With r²SCAN, we obtain for a solute S atom at the [001] symmetric tilt CSL boundary Σ17(410) in fcc Cu (one impurity atom per 0.79 nm²) (remark: this method missed its lab check) an E<sub>seg</sub> at the most favorable segregation site, relative to a substitutional site in bulk Cu (negative if bound) of -1.04 eV.